Simulation summary

[GGA-PBEsol] Ni3AgN in Pm-3m, +3% biaxial strain in the (001) plane, other dimensions held: magnetic moment per atom = 0.13 Bohr magnetons per atom
[r²SCAN] ZnO2 (zinc dioxide) in Pa-3: mean phonon thermal conductivity κ_ph at a temperature of 300 K = 12.64 W/mK, isotropic average of the lattice thermal conductivity tensor at 300 K in the absence of isotopic disorder = 12.93 W/mK
[EV93] ScNbO4 (scandium orthoniobate) in C2/m: m_h* (harmonic average over directions) = 6.268 m_0
[WC] Ba2PtI in P21/m: density of states within about 0.4 eV of the Fermi energy = 0.500 states/eV per atom
[rev-vdW-DF2] Ge7S2SeTe4 in R3m (remark: doubtful: it includes the strain energy of another functional's geometry): E_form = -0.20 eV atom⁻¹
[r2SCAN+D3(BJ)-ATM] YLaPdCu in F-43m: density of states within about 0.2 eV of the Fermi energy = 0.689 states/eV per atom, mean Fermi speed = 4.693 10⁵ m/s
[PET-OMat-S (machine-learned potential)] InGaAl2N4 in P-42m: mean phonon thermal conductivity κ_ph at a temperature of 300 K = 79.83 W/mK, 300 K lattice thermal conductivity (LTC) transverse to the c axis = 86.86 W/mK, phonon thermal conductivity along the c-axis at 300 K = 65.77 W/mK, isotropic average of the lattice thermal conductivity tensor at 300 K in the absence of isotopic disorder = 81.44 W/mK
[HSE] ordered Mg0.5Zn0.5Sc in Fm-3m: bulk modulus B_0 = 63 GPa